Relaxed structures from a DFT study of interstitial F at the In core of the 90° Shockley partial in InP (F-43m)

They can include metastable forms and reference structures, such as a clean host or a free molecule. Learned potentials proposed many of the starting structures, and made any amorphous part.

The defect in the dipole's cell (FIn288P288, charge +2, net moment 1 μB), relaxed in r2SCAN:
577
Lattice="20.4103 -20.5032 0.021 22.9027 20.5032 -0.0398 0 0 16.707" pbc="T T T"
P 11.417 -10.671 0.017
P 21.137 -7.262 0.005
P 28.303 -7.267 0.003
In 8.948 -6.385 0.006
In 23.546 -6.397 0.003
In 30.702 -6.43 0.025
P 30.78 -3.865 0.01
P 37.69 -3.929 -0.002
P 16.485 -3.843 -0.001
P 23.695 -3.838 -0.001
In 18.934 -2.988 0.004
In 26.102 -2.96 -0.008
P 19.359 -0.453 0.019
In 21.769 0.443 -0.01
P 36.876 2.936 -0.009
P 22.075 2.99 -0.004
P 15.016 3.111 -0.004
In 17.398 3.908 0.003
In 24.494 3.865 -0.009
P 17.445 6.448 0.009
P 24.601 6.42 -0.004
P 31.883 6.358 0.037
In 34.306 7.247 -0.01
In 19.84 7.285 -0.002
In 27.021 7.263 0
P 12.651 9.803 -0.01
P 19.842 9.834 0.005
P 27.053 9.825 -0.008
In 15.047 10.636 0.036
In 22.238 10.692 -0.01
In 29.471 10.676 0.004
P 22.179 13.249 -0.017
P 29.438 13.243 -0.022
In 17.391 14.028 -0.003
In 24.582 14.096 -0.025
In 19.634 17.493 -0.034
P 3.506 -0.457 0.061
In 31.867 3.779 0.112
P 15.005 13.18 0.09
In 14.573 0.602 0.217
In 33.182 -3.087 0.288
P 33.93 -0.616 0.899
In 12.066 0.621 1.475
P 36.002 -0.63 1.738
In 12.673 -6.31 2.039
P 12.752 -3.72 1.952
P 30.051 -0.499 2.006
In 25.392 0.445 1.994
In 40.839 0.449 2.035
P 11.446 3.056 2.019
In 6.755 3.903 2.03
In 9.067 7.298 2.038
In 23.22 17.507 2.043
P 22.836 20.055 2.041
P 17.622 -17.506 2.085
In 20.029 -16.644 2.09
P 19.91 -14.092 2.09
P 27.089 -14.06 2.074
In 15.026 -13.267 2.095
In 22.311 -13.234 2.09
P 15.035 -10.687 2.093
P 22.285 -10.681 2.088
P 29.45 -10.672 2.083
In 31.861 -9.89 2.092
In 10.214 -9.775 2.11
In 17.462 -9.826 2.095
In 24.682 -9.815 2.092
P 31.843 -7.356 2.096
P 17.518 -7.259 2.101
P 24.72 -7.264 2.089
P 10.231 -7.183 2.093
In 19.945 -6.407 2.095
In 27.121 -6.422 2.087
P 27.227 -3.865 2.077
P 5.22 -3.823 2.095
P 20.101 -3.847 2.102
In 36.511 -3.142 2.101
In 22.527 -2.969 2.084
In 29.622 -3.039 2.095
In 7.642 -2.944 2.116
In 15.286 -2.943 2.068
P 22.95 -0.429 2.065
In 4.769 0.438 2.1
In 18.264 0.43 2.129
P 4.4 2.981 2.064
P 18.508 2.983 2.094
P 25.712 2.992 2.065
In 35.541 3.72 2.077
In 28.166 3.823 2.073
In 20.906 3.856 2.089
In 13.809 3.97 2.051
P 35.506 6.317 2.065
P 21.005 6.411 2.089
P 28.244 6.39 2.081
P 13.849 6.493 2.088
In 30.677 7.234 2.13
In 16.259 7.275 2.098
In 23.407 7.279 2.086
P 16.248 9.816 2.119
P 23.436 9.838 2.082
P 30.705 9.817 2.092
In 18.64 10.666 2.095
In 25.846 10.693 2.079
P 18.585 13.217 2.094
P 25.809 13.256 2.067
In 20.97 14.085 2.075
In 28.224 14.114 2.07
P 20.836 16.641 2.054
In 34.224 -6.535 2.225
P 7.245 -0.389 2.171
P 15.873 -0.445 2.155
P 33.034 2.883 2.249
P 34.163 -3.999 2.411
In 32.352 0.415 2.651
P 12.205 -0.407 3.887
P 39.551 -0.441 4.045
In 28.832 0.427 4.038
In 37.072 0.427 3.985
In 11.608 -2.912 4.1
P 3.552 -0.451 4.148
P 26.449 -0.442 4.131
In 1.135 0.437 4.138
P 14.917 2.983 4.129
P 36.846 2.971 4.146
P 7.92 3.124 4.146
In 39.283 3.841 4.125
In 10.309 3.971 4.107
P 10.265 6.498 4.129
P 24.438 16.647 4.135
In 19.633 17.524 4.129
P 21.232 -17.517 4.174
In 23.624 -16.649 4.174
P 16.273 -14.103 4.177
P 23.506 -14.101 4.176
In 18.691 -13.245 4.176
In 25.896 -13.24 4.173
P 11.42 -10.683 4.19
P 18.676 -10.686 4.177
P 25.854 -10.694 4.177
In 28.25 -9.864 4.175
In 13.833 -9.775 4.172
In 21.088 -9.829 4.177
P 21.141 -7.273 4.177
P 28.248 -7.327 4.178
P 13.862 -7.187 4.156
In 30.66 -6.59 4.19
In 16.315 -6.373 4.186
In 23.545 -6.403 4.175
In 9.023 -6.272 4.184
P 30.64 -4.068 4.168
P 37.7 -3.904 4.203
P 16.434 -3.808 4.197
P 23.688 -3.848 4.17
P 9.05 -3.658 4.178
In 3.936 -2.999 4.172
In 18.905 -2.97 4.184
In 26.094 -2.988 4.164
P 19.358 -0.437 4.242
In 14.668 0.423 4.216
In 21.794 0.437 4.18
P 29.359 2.946 4.183
P 22.09 2.987 4.17
In 17.321 3.837 4.172
In 24.509 3.856 4.157
P 31.879 6.349 4.241
P 17.409 6.393 4.186
P 24.616 6.418 4.166
In 34.308 7.231 4.16
In 12.665 7.307 4.176
In 19.808 7.252 4.176
In 27.035 7.276 4.166
P 12.643 9.839 4.179
P 19.828 9.806 4.179
P 27.077 9.846 4.163
In 15.055 10.622 4.215
In 22.224 10.676 4.171
In 29.498 10.719 4.172
P 22.173 13.234 4.162
P 29.502 13.304 4.152
In 17.393 14.045 4.188
In 24.574 14.088 4.153
In 8.271 0.615 4.295
In 31.851 3.77 4.332
P 15.025 13.158 4.267
In 32.925 -3.123 4.49
P 32.252 -0.635 5.129
In 10.978 0.622 5.837
P 30.174 -0.632 5.95
P 36.119 -0.502 6.133
In 40.799 0.434 6.13
In 29.583 -3.126 6.241
In 7.622 -2.969 6.247
In 4.656 0.444 6.244
In 25.365 0.459 6.246
P 4.395 2.991 6.245
P 11.434 3.086 6.201
In 13.855 3.881 6.242
In 28.132 3.853 6.244
P 13.837 6.427 6.248
In 9.069 7.292 6.231
P 25.802 13.241 6.24
In 20.968 14.09 6.246
In 28.216 14.092 6.236
P 20.828 16.649 6.22
In 23.214 17.516 6.217
P 22.829 20.065 6.16
P 17.597 -17.516 6.254
In 20.011 -16.656 6.256
P 19.899 -14.101 6.265
P 27.089 -14.059 6.271
In 15.068 -13.223 6.266
In 22.303 -13.244 6.264
P 15.052 -10.656 6.257
P 22.276 -10.689 6.268
P 29.451 -10.672 6.266
In 31.856 -9.869 6.294
In 10.216 -9.781 6.278
In 17.478 -9.817 6.264
In 24.673 -9.826 6.262
P 17.531 -7.257 6.259
P 24.706 -7.275 6.267
P 31.843 -7.333 6.303
P 10.23 -7.189 6.272
In 27.109 -6.45 6.271
In 19.955 -6.407 6.264
In 12.669 -6.312 6.265
P 20.108 -3.852 6.259
P 27.19 -3.898 6.265
P 5.204 -3.849 6.252
P 12.737 -3.718 6.269
In 22.532 -2.977 6.26
In 36.503 -3.049 6.274
In 15.251 -2.92 6.303
P 7.063 -0.446 6.273
P 22.958 -0.44 6.261
In 18.118 0.434 6.309
P 18.487 2.977 6.26
P 25.693 3.003 6.255
In 20.898 3.842 6.252
In 35.635 3.843 6.276
In 6.758 3.905 6.263
P 21.001 6.402 6.261
P 28.233 6.413 6.261
P 35.555 6.403 6.251
In 16.239 7.255 6.277
In 23.406 7.266 6.253
In 30.664 7.26 6.305
P 16.241 9.799 6.301
P 23.433 9.827 6.256
P 30.7 9.834 6.267
In 18.636 10.649 6.267
In 25.844 10.678 6.251
P 18.59 13.199 6.266
In 34.236 -6.526 6.37
P 15.641 -0.378 6.415
P 33.218 2.939 6.431
P 34.188 -3.984 6.487
In 33.841 0.464 6.823
P 10.544 -0.456 8.125
In 29.13 0.435 8.192
In 37.357 0.403 8.165
P 21.214 -17.52 8.344
In 23.602 -16.647 8.346
In 25.887 -13.194 8.342
P 13.893 -7.229 8.331
P 16.485 -3.845 8.345
In 3.952 -3.005 8.346
In 26.102 -2.96 8.346
In 11.277 -2.945 8.269
P 3.5 -0.463 8.319
P 19.372 -0.454 8.336
P 39.744 -0.455 8.269
P 26.643 -0.433 8.263
In 1.074 0.429 8.309
In 21.778 0.442 8.326
P 36.876 2.935 8.343
P 7.939 3.01 8.333
P 22.077 2.99 8.344
P 29.392 2.976 8.311
P 15.016 3.101 8.346
In 10.294 3.934 8.308
In 24.495 3.865 8.341
In 39.287 3.853 8.319
P 24.601 6.419 8.348
P 10.258 6.464 8.316
In 34.306 7.247 8.344
In 12.666 7.264 8.338
P 12.649 9.799 8.345
P 27.052 9.823 8.345
In 22.236 10.69 8.344
P 22.177 13.247 8.336
P 29.437 13.239 8.334
In 17.39 14.027 8.349
In 24.58 14.094 8.328
P 24.445 16.652 8.307
In 19.634 17.492 8.317
P 16.278 -14.091 8.358
P 23.508 -14.094 8.35
In 18.695 -13.236 8.357
P 11.417 -10.671 8.373
P 18.674 -10.676 8.358
P 25.873 -10.651 8.351
In 13.841 -9.803 8.352
In 21.087 -9.821 8.356
In 28.278 -9.821 8.356
P 21.137 -7.262 8.359
P 28.303 -7.269 8.36
In 8.949 -6.393 8.363
In 16.336 -6.401 8.351
In 23.546 -6.397 8.356
In 30.701 -6.43 8.38
P 30.78 -3.865 8.365
P 37.69 -3.93 8.351
P 8.854 -3.83 8.356
P 23.695 -3.838 8.353
In 18.935 -2.988 8.353
In 8.171 0.458 8.372
In 17.395 3.905 8.354
P 17.443 6.445 8.364
P 31.883 6.358 8.391
In 19.837 7.284 8.352
In 27.021 7.261 8.352
P 19.84 9.833 8.359
In 15.045 10.633 8.389
In 29.471 10.673 8.357
P 15.004 13.179 8.444
In 31.867 3.779 8.466
In 33.182 -3.087 8.643
In 14.565 0.589 8.56
P 33.931 -0.616 9.255
In 12.088 0.601 9.865
P 36.005 -0.63 10.092
P 12.756 -3.717 10.293
In 25.39 0.446 10.346
P 17.621 -17.508 10.436
In 20.026 -16.646 10.438
P 19.91 -14.094 10.441
P 27.075 -14.046 10.423
In 15.027 -13.267 10.449
In 22.311 -13.236 10.439
P 15.036 -10.687 10.445
P 22.284 -10.682 10.441
P 29.449 -10.686 10.442
In 31.858 -9.895 10.447
In 17.462 -9.825 10.448
In 24.68 -9.816 10.442
P 31.842 -7.361 10.45
P 24.719 -7.264 10.442
In 19.944 -6.404 10.448
In 27.119 -6.421 10.442
In 12.672 -6.306 10.388
P 27.226 -3.864 10.432
In 22.525 -2.967 10.436
In 29.621 -3.039 10.449
In 15.293 -2.938 10.416
P 7.064 -0.451 10.448
P 30.049 -0.499 10.361
P 22.947 -0.427 10.413
In 4.635 0.424 10.4
In 40.844 0.447 10.381
P 4.371 2.979 10.413
P 11.459 3.038 10.361
P 18.519 2.988 10.442
P 25.711 2.992 10.417
In 35.542 3.719 10.431
In 28.166 3.823 10.426
In 6.719 3.924 10.372
In 20.914 3.859 10.44
In 13.822 3.957 10.41
P 35.507 6.316 10.419
P 21.009 6.413 10.441
P 28.244 6.391 10.434
P 13.847 6.483 10.444
In 9.066 7.28 10.405
In 23.41 7.278 10.438
P 23.434 9.836 10.435
P 30.705 9.818 10.446
In 18.638 10.665 10.449
In 25.843 10.686 10.433
P 18.583 13.216 10.448
P 25.8 13.248 10.421
In 20.968 14.084 10.428
In 28.213 14.099 10.426
P 20.833 16.641 10.407
In 23.217 17.507 10.395
P 22.846 20.057 10.375
In 10.214 -9.774 10.466
P 17.517 -7.257 10.454
P 10.232 -7.183 10.45
P 5.2 -3.842 10.452
P 20.099 -3.843 10.454
In 36.511 -3.143 10.454
In 7.625 -2.98 10.478
P 15.951 -0.454 10.45
In 18.319 0.434 10.456
In 30.677 7.234 10.483
In 16.256 7.273 10.453
P 16.246 9.813 10.472
In 34.223 -6.538 10.578
P 33.034 2.883 10.603
P 34.163 -4.001 10.764
In 32.351 0.415 11.005
P 12.447 -0.448 12.244
In 37.08 0.426 12.34
P 39.563 -0.439 12.399
In 28.829 0.428 12.393
P 21.215 -17.521 12.528
In 23.603 -16.651 12.53
P 16.275 -14.104 12.53
P 23.498 -14.103 12.53
In 18.693 -13.245 12.529
In 25.884 -13.234 12.526
P 11.421 -10.683 12.545
P 18.676 -10.686 12.531
P 25.85 -10.69 12.53
In 28.248 -9.866 12.528
In 13.834 -9.773 12.525
In 21.088 -9.829 12.53
P 21.139 -7.271 12.531
P 28.247 -7.329 12.532
P 13.862 -7.185 12.506
In 30.659 -6.59 12.543
In 16.314 -6.369 12.539
In 23.544 -6.402 12.528
In 9.026 -6.257 12.538
P 30.639 -4.069 12.521
P 16.435 -3.802 12.55
P 23.685 -3.846 12.524
P 9.066 -3.637 12.531
In 3.923 -3.003 12.53
In 18.906 -2.964 12.536
In 26.091 -2.986 12.518
In 11.644 -2.892 12.453
P 3.516 -0.454 12.513
P 26.443 -0.439 12.487
In 1.108 0.432 12.497
In 14.836 0.408 12.539
In 21.801 0.439 12.535
P 29.357 2.947 12.537
P 14.947 2.981 12.483
P 22.093 2.989 12.523
P 36.849 2.97 12.499
P 7.869 3.166 12.502
In 17.339 3.845 12.524
In 39.285 3.84 12.479
In 10.308 3.883 12.452
In 24.512 3.857 12.51
P 10.254 6.431 12.486
P 17.417 6.399 12.538
P 24.618 6.419 12.519
In 34.309 7.231 12.514
In 12.646 7.284 12.527
In 19.815 7.256 12.529
In 27.037 7.277 12.519
P 12.635 9.82 12.532
P 19.829 9.809 12.532
P 27.079 9.846 12.516
In 22.224 10.676 12.524
In 29.5 10.722 12.526
P 22.17 13.233 12.516
P 29.505 13.307 12.507
In 17.389 14.041 12.542
In 24.57 14.085 12.507
P 24.427 16.643 12.489
In 19.632 17.523 12.483
P 37.699 -3.906 12.556
P 19.367 -0.433 12.597
In 7.711 0.676 12.588
P 31.879 6.35 12.595
In 15.047 10.612 12.568
P 15.022 13.15 12.62
In 31.85 3.77 12.685
In 32.925 -3.124 12.844
F 9.678 0.171 13.008
P 32.251 -0.636 13.482
P 30.173 -0.632 14.303
In 11.371 0.576 14.266
P 36.121 -0.502 14.486
In 40.804 0.433 14.493
P 22.836 20.067 14.539
P 17.596 -17.517 14.612
In 20.009 -16.657 14.617
P 19.898 -14.102 14.622
P 27.075 -14.039 14.63
In 15.07 -13.222 14.62
In 22.303 -13.245 14.622
P 15.052 -10.654 14.61
P 22.275 -10.69 14.622
P 29.451 -10.683 14.615
In 31.854 -9.872 14.644
In 10.216 -9.777 14.63
In 17.478 -9.815 14.617
In 24.672 -9.826 14.618
P 17.529 -7.254 14.613
P 24.705 -7.275 14.62
P 10.231 -7.185 14.624
In 19.954 -6.403 14.618
In 27.107 -6.449 14.622
In 12.672 -6.315 14.618
P 27.189 -3.897 14.618
P 5.201 -3.85 14.604
P 20.105 -3.847 14.615
P 12.747 -3.723 14.628
In 29.582 -3.126 14.594
In 7.618 -2.957 14.586
In 22.531 -2.975 14.615
In 36.504 -3.049 14.628
P 22.95 -0.437 14.626
In 25.359 0.46 14.605
P 4.37 2.987 14.603
P 18.496 2.982 14.618
P 25.691 3.003 14.611
P 11.458 3.08 14.562
In 20.905 3.845 14.608
In 35.637 3.843 14.629
In 6.721 3.932 14.63
In 13.871 3.89 14.586
In 28.131 3.853 14.599
P 13.844 6.432 14.598
P 21.005 6.404 14.615
P 28.233 6.413 14.616
P 35.557 6.403 14.605
In 9.069 7.279 14.575
In 16.245 7.259 14.627
In 23.409 7.268 14.606
P 23.434 9.827 14.609
P 30.701 9.836 14.621
In 18.637 10.652 14.62
In 25.845 10.677 14.604
P 18.59 13.201 14.62
P 25.8 13.24 14.593
In 20.968 14.092 14.6
In 28.212 14.093 14.587
P 20.827 16.65 14.576
In 23.212 17.517 14.575
P 31.843 -7.336 14.655
In 34.235 -6.528 14.723
In 15.259 -2.916 14.659
P 6.945 -0.457 14.687
In 4.559 0.429 14.657
In 18.149 0.438 14.68
In 30.664 7.261 14.659
P 16.243 9.802 14.654
P 34.188 -3.986 14.84
P 15.683 -0.378 14.793
P 33.219 2.94 14.784
In 33.842 0.464 15.174
P 10.571 -0.47 16.438
In 29.13 0.435 16.546
In 37.356 0.404 16.52
In 11.286 -2.958 16.627
P 39.743 -0.455 16.629
P 26.643 -0.433 16.617
P 21.215 -17.519 16.706
In 23.604 -16.648 16.713
P 16.277 -14.09 16.713
P 23.508 -14.094 16.71
In 18.695 -13.236 16.712
In 25.886 -13.192 16.712
P 18.673 -10.676 16.711
P 25.873 -10.649 16.709
In 13.841 -9.803 16.706
In 21.087 -9.821 16.71
In 28.278 -9.819 16.701
P 13.893 -7.229 16.687
In 16.336 -6.4 16.707
P 8.854 -3.819 16.702
In 3.955 -2.998 16.702
In 1.079 0.43 16.701
In 8.201 0.473 16.683
P 7.945 3.021 16.666
P 29.393 2.976 16.665
In 10.301 3.938 16.662
In 39.287 3.854 16.675
P 10.263 6.468 16.662
In 12.67 7.269 16.687
P 24.449 16.655 16.661
